Simulation summary

Compound	Space group	System	Method	Remark	Result
isolated neutral Al–Cu atom pair	-	lowest-lying state found, unrestricted orbitals	scalar-relativistic ωB97M-V	unlike r2SCAN's	net number of unpaired spins (1.4 Å apart) 0.00
wurtzite AlN	-	stress-free, single domain	LDA	-	piezoelectric constant e33 1.64 C/m²; piezoelectric constant e31 -0.67 C/m²; piezoelectric constant e15 -0.36 C/m²; piezoelectric constant e31,f of a clamped film -1.16 C/m²
the gas-phase reaction Zn(SiMe3)Cl → ZnCl + SiMe3	-	-	ωB97M-V//PBE0-D3(BJ)	-	bond dissociation enthalpy at 298 K 307.6 kJ/mol; Gibbs energy of reaction at 298 K and 1 bar 259 kJ/mol; Gibbs energy of reaction at 500 K and 1 bar 224 kJ/mol; Gibbs energy of reaction at 700 K and 1 bar 190 kJ/mol
SiH$_{2}$ adsorbed on the clean Co(0001) surface	-	molecular adsorption, coverage 1.19 nm⁻²	rev-vdW-DF2	-	shortest bond from adsorbate Si to surface Co 2.22 Å
amorphous In-Ga-Zn oxide (In:Ga:Zn = 1:1:4)	-	O atom (bonded to 4 Zn; 3.36 Å from the defect) at an O vacancy holding two H (charge 0; as two H on metals; the missing O was bonded to 4 Zn; nearest metals Zn at 1.9 Å, Zn at 2.0 Å, Zn at 2.1 Å, Zn at 2.1 Å and Zn at 3.7 Å)	LAK on r²SCAN geometries	such values missed their lab check; a learned potential made the glass; includes a lasting rearrangement of the glass	quadrupole coupling C_Q of ¹⁷O 2.98 MHz
excess Zr atom in non-crystalline W$_{2}$N	-	initially placed in the largest voids and relaxed, averaged over sites	r²SCAN	this method missed its lab check; a learned potential made the glass; single hops understate the barrier to diffusion	barrier of the easiest single hop 2.48 eV; solution energy at the easiest hop's saddle (against bulk Zr) 0.75 eV
Mo single atom + 21.8° 5/7 tilt GB (B-B bonds) in free-standing h-BN monolayer	-	as adsorbed, incident from above, supercell with 96 atoms in the sheet	r²SCAN+rVV10	the cell has a second, opposite boundary	highest filled level relative to the vacuum (on the atom's side) -4.32 eV; lowest empty level relative to the vacuum (on the atom's side) -2.49 eV
the aqueous oxidation of the Si-Ge bond of SiH2(OH)-Ge(GeH3)3 (a cluster model of SiGe) by HO2⁻	-	3 further explicit waters, etchant at 1 mol/L, multistep oxidation	r²SCAN-D4/SMD//B3LYP-D4	this method missed its lab check	Gibbs energy of the reactant complex relative to the separated reactants (25 °C) -13.1 kJ/mol; Gibbs energy of the first transition state relative to the separated reactants (Si-O forms, 25 °C) 19.1 kJ/mol; Gibbs energy of the intermediate relative to the separated reactants (adduct, 25 °C) -12.4 kJ/mol; Gibbs energy of the second transition state relative to the separated reactants (Ge-O forms, Si-Ge breaks, O-O breaks and H transfer, 25 °C) -23.3 kJ/mol; Gibbs energy of the product complex relative to the separated reactants (25 °C) -437.7 kJ/mol
Ta single atom + V_Se(top) in free-standing 1H-MoSe$_{2}$ monolayer	-	adsorbed from above	r²SCAN+rVV10	-	Bader charge of Ta 0.84 e; Hirshfeld moment of Ta 0.59 μB; net spin moment 1 μB; shortest Ta-Mo distance 2.56 Å; shortest Ta-Se distance 2.87 Å
gas-phase reaction Sb(tBu)3 → SbH(tBu)2 + Me2C=CH2	-	-	CCSD(T)//PBE0-D3(BJ)	not checked against measurements	reaction enthalpy at 298 K 72.2 kJ/mol
the gas-phase dissociation ZnEt(iPr) → Zn(iPr) + C2H5	-	-	ωB97M-V//ωB97X-D3(BJ)	not checked against measurements	bond dissociation energy at 0 K 2.74 eV
TaSi2	P6222	Li on Ta's site	RPBE on r²SCAN geometries	not checked against measurements	solution energy (against bulk Li and bulk Ta) 2.00 eV
atomic H adlayer on the Sc/Si-terminated ScSi(010) surface (c < a < b)	-	surface cell area 1.16 nm²	optB88-vdW//rev-vdW-DF2	not checked against measurements; the surface itself rearranges; the program warned about an electronic state	mean formation energy per adsorbate (23.2 per nm², against H2(g)) 0.08 eV
bare MgO (100) substrate	-	surface Mg atom (bonded to 5 O; 2.2 Å below the adsorbate-free surface's top heavy atom) beside intact adsorbed ZrCp(NMe2)3, surface coverage 0.71 nm⁻²	HSE06 ΔSCF on r²SCAN+rVV10 geometries	its lab check passed, but had no case like this; a bond of the surface opens	core-level Mg 2p3/2 binding-energy shift (relative to the substrate's own line) 0.30 eV
gas-phase ion-pair formation e⁻ + Al(vinyl)Cl → Al(vinyl)⁺ + Cl⁻ + e⁻	-	-	ωB97M-V//ωB97X-D3(BJ)	not checked against measurements	thermochemical threshold energy at 0 K 7.68 eV
SiH$_{3}$OH(ads) → SiH$_{3}$(ads) + OH(ads) on W(110)	-	-	r²SCAN+rVV10//rev-vdW-DF2	not checked against measurements	reaction energy (each species adsorbed separately) -0.17 eV
aqueous-phase Si–O bond scission by H2O, assisted by H$_{3}$PO$_{4}$, in the SiF$_{3}$–OB(OH)$_{2}$ cluster model of borosilicate glass	-	3 additional explicit water molecules, 1 M etchant, associative mechanism	r²SCAN-D4/SMD//B3LYP-D4	this method missed its lab check; in ωB97M-V/SMD it lies below a neighboring minimum, so is no barrier from that side	Gibbs energy of the second transition state relative to the separated reactants (H transfer, 25 °C) 8.0 kJ/mol; Gibbs energy of the third transition state relative to the separated reactants (H transfer, 25 °C) 24.2 kJ/mol
layered hexagonal AlN doped with 16.7 cat% La, held flat	-	on a wurtzite-phase (0001) template at -1% epitaxial strain, single quasirandom Al$_{40}$La$_{8}$N$_{48}$ supercell	r²SCAN	not checked against measurements	energy relative to the wurtzite film 456.0 meV per formula unit
a-SiO$_{2}$ with an OH site density of 4.1 sites/nm²	-	Si(NCO)4 adsorbed, 1.45 nm² supercell	transition-state theory on ωB97M-V//r²SCAN+rVV10	not checked against measurements; one patch of a glass that a learned potential made; the reference surface relaxed to a lower form; the slab has a lower form	Arrhenius activation energy of molecular desorption (250 °C) 1.09 eV; log10 of the rate constant of molecular desorption in s⁻¹ (150 °C) 6.9; log10 of the rate constant of molecular desorption in s⁻¹ (250 °C) 9.4; log10 of the rate constant of molecular desorption in s⁻¹ (350 °C) 11.0; log10 of the rate constant of molecular desorption in s⁻¹ (450 °C) 12.2
orthorhombic BaRhIn$_{2}$	Cmcm, no. 63	DFT-r2SCAN optimised structure, a$_{0}$ < c$_{0}$ < b$_{0}$	r²SCAN + Boltzmann transport with a constant relaxation time	this method missed its lab check on Hall coefficients for a constant mean free path	ordinary weak-field Hall coefficient at 295 K (negative if electron-like) (field along a) -1.31 ×10⁻¹⁰ m³/C; ordinary weak-field Hall coefficient at 295 K (negative if electron-like) (field along b) 5.01 ×10⁻¹⁰ m³/C; ordinary weak-field Hall coefficient at 295 K (negative if electron-like) (field along c) 2.46 ×10⁻¹⁰ m³/C; ordinary weak-field Hall coefficient at 295 K (negative if electron-like) (averaged over directions) 2.05 ×10⁻¹⁰ m³/C
reaction Ni(EtCp)2* → Ni(cyclo[C(CHCH3)CHCHCHCH])(EtCp)* + H* on Al/Ni-terminated NiAl(110) precovered with 12.2 Al per nm²	-	surface cell area 1.64 nm²	RPBE//rev-vdW-DF2	it binds differently on the clean surface	energy of the transition state less that on the clean surface, both relative to the gas -0.24 eV
amorphous Ga-Zn oxide (Ga:Zn = 2:1)	-	O atom (of a hydroxyl; neighbours Ga at 1.89 Å (which has 4 O), Ga at 1.89 Å (4 O); H at 1.048 Å; 1.05 Å from the defect) at interstitial H (charge +1; as a hydroxyl; nearest metals Ga at 2.2 Å, Ga at 2.3 Å, Ga at 2.6 Å, Ga at 2.8 Å and Ga at 3.4 Å)	LAK ΔSCF on r²SCAN geometries	a learned potential made the glass; without the cell's charged background, about 0.2 eV higher per unit of positive charge	core-level O 1s binding-energy shift (relative to its element's mean in the defect-free film) 1.04 eV
reaction Ir(C2H4)2(acac)* → Ir(C2H4)(acac)* + C2H4* on Ir(211) precovered with 4.4 Al per nm²	-	1.82 nm² cell, acac: acetylacetonate	optB88-vdW//rev-vdW-DF2	the same calculation in rev-vdW-DF2 missed its lab check on clean surfaces' barriers; DFT didn't follow the whole path; the clean surface's value is doubtful; it binds differently on the clean surface	energy of the transition state less that on the clean surface, both relative to the gas -0.03 eV
amorphous InGaZnO4 of low density (5.53 g/cm³)	-	Ga atom (bonded to 4 O; 2.96 Å from the defect) at an O vacancy (charge +2; the missing O was bonded to 2 In, 1 Ga and 1 Zn; nearest metals Zn at 2.2 Å, In at 2.5 Å, In at 2.6 Å, Ga at 3.0 Å and Ga at 3.3 Å)	r²SCAN	not checked against measurements; a learned potential made the glass; includes a lasting rearrangement of the glass; without the cell's charged background, about 0.2 eV higher per unit of positive charge; with the core hole its sign may differ	initial-state Ga 1s binding-energy shift (relative to its element's mean in the defect-free film) 0.47 eV; initial-state Ga 1s binding-energy shift (relative to the same atom without the defect) 0.20 eV
Si3Ge (P-4m2) with B on 3.12% of the Ge sites (3.8×10²⁰ cm⁻³)	-	ordered alloy, periodic array of neutral dopants, at the undoped r2SCAN lattice	r²SCAN	not checked against measurements	change from spin-orbit coupling in the Fermi level's depth in the band (undoped host with as many holes in rigid bands) 0.036 eV
O at C's lattice site in an m-HfO$_{2}$(001) stack between TaC(001) electrodes	-	1.1 Å from the outermost atomic plane of the electrode at interface 1, coordinated by 1 Hf and 5 Ta, 7.5×10¹³ cm⁻²	r²SCAN	one site in one model; the defect moves or rebonds away from this site; includes another atom's leaving its site; includes a wider rearrangement of the stack; not checked against measurements	formation energy at the electrode's Fermi level (against O2 molecules and graphite) -3.68 eV
amorphous In-Ga-Zn oxide (In:Ga:Zn = 5:1:3)	-	In atom (bonded to 5 O; 3.36 Å from the defect) at an O vacancy holding two H (charge 0; as two H on metals; the missing O was bonded to 3 In and 1 Zn; nearest metals In at 1.9 Å, In at 2.5 Å, In at 2.5 Å, Zn at 2.6 Å and In at 3.6 Å)	LAK on r²SCAN geometries	such values missed their lab check, which had only other elements; a learned potential made the glass	quadrupole coupling C_Q of ¹¹⁵In 362 MHz
the aqueous equilibrium [In(H2O)6]³⁺ + N2H4 ⇌ [In(N2H5)(OH)(H2O)4]³⁺ + H2O	-	ligand, in any protonation state: hydrazine	ωB97M-V/SMD//B3LYP-D4 with no outer waters	this method missed its lab check; the method's mean absolute error on like measurements is 8.1 log units	log10 of the binding constant at 25 °C 5.0; standard Gibbs energy of reaction at 25 °C -28.4 kJ/mol
clean Pd(111)	-	etch step NF3(g) → F (on 3 Pd) + NF2 (on 1 Pd) (NF3 breaking its N-F bond), 1.05 nm² surface cell	r²SCAN+rVV10	r2SCAN+rVV10's magnetism here may be an artefact	zero-point correction to the activation barrier (from the adsorbed state) -0.05 eV; zero-point correction to the transition-state energy (relative to the separated reactants) -0.04 eV; zero-point correction to the adsorption energy before reaction 0.01 eV; zero-point correction to the reaction energy (from the separated reactants to the product) -0.04 eV
tetragonal (P42/nmc) Hf0.5Zr0.5O2 with Gd on 6.25% of the cation sites and compensating vacancies on 1.56% of the O sites	-	clamped to the polar phase's (001) plane at -1% biaxial strain, in its own lowest orientation, one quasi-random Hf15Zr15Gd2O63 cell	HSE06 on r²SCAN+rVV10 geometries	the same calculation in r2SCAN+rVV10 missed its lab check; the tetragonal cell is distorted, and is tetragonal only on average	energy relative to the polar Pca21 film 26.9 meV per formula unit
gas-phase dissociation HfF2(NMe2)2⁻ → HfF2(NMe2)⁻ + NMe2	-	-	ωB97M-V//ωB97X-D3(BJ)	not checked against measurements; the ion is at best metastable; a dipole-bound anion wouldn't show in this basis	dissociation energy at 0 K 3.13 eV
orthorhombic titanium disilicide	Cmcm, no. 63	O atoms dispersed at random in the lattice interstices, N$_{defects}$/N$_{sites}$ = 12.1/100	GGA-PBEsol	a cell changed shape, which a film might not allow	shortest distance from O to the nearest O 2.39 Å; shortest distance from O to the nearest Ti 1.94 Å; shortest distance from O to the nearest Si 1.66 Å; shortest distance from Ti to the nearest Ti 3.09 Å; shortest distance from Ti to the nearest Si 2.40 Å; shortest distance from Si to the nearest Si 2.37 Å